Compound & Case & Theory & Remark & Result \\
\hline
CH2C adsorbed on Mo(110) & - & r²SCAN+rVV10//rev-vdW-DF2 & the same calculation in rev-vdW-DF2 missed its lab check; some starts fell apart, so it may be short-lived & formation energy (against CH4(g) and H2(g)) 1.41 eV \\
CCHCHCHC(ads) on Ru(10$\bar{1}$1) & - & optB88-vdW//rev-vdW-DF2 & the same calculation in rev-vdW-DF2 missed its lab check & formation energy (against CH4(g) and H2(g)) 3.76 eV \\
substitutional N at the O site in low-density amorphous InGaZnO$_4$ (ρ = 5.24 g/cm³) & at an O site originally bonded to Ga at 1.82 Å, Zn at 1.90 Å, In at 2.11 Å, Fermi level at the conduction band minimum, against ½N2 and ½O2 & HISS & a learned potential made the glass; not checked against measurements, and a related check on crystals missed; one site in one model & formation energy (charge +1) 6.83 eV \\